Calculated properties

compound & symmetry & method & atomic volume [Å^3/atom] \\
\hline
trigonal HfTaNb$_{2}$P$_{3}$S & P3m1, no. 156 & r2SCAN & 16.3 \\